Simulation summary

Formula, Symmetry, experiment, Theory, Result
Pd-Pt compound PdPt₃, #166, -, LDA, DOS near EF (about ±0.2 eV) 1.801 states/eV per atom; mean Fermi velocity ⟨vF⟩ 3.716 10⁵ m/s
cubic TiBaO₃, -, "band gap = 3.41 eV (thermal gap from high-temperature equilibrium conductivity (above 600 C), conductivity minimum vs PO2)", B3LYP, computed band-gap energy 3.36 eV